At the HSE06 level, Au2Sn3Pb (P42/mcm) shows a theoretical bandgap of 0.00 eV.
At the r2SCAN level, B8 MgTe (ε = +1% along [1-100], all other strain components zero) shows a theoretical bandgap of 1.34 eV. Experimentally, unstrained MgTe (phase not stated) has a band gap of 3.5 eV (approximate value).
At the WC level, Ga5 Te6 (#12) shows a theoretical bandgap of 0.00 eV.
According to rSCAN, Na1 Sb1 Sr1 (#194) (uniaxial [1-100] strain of -0.5%) has a theoretical bandgap of 0.21 eV.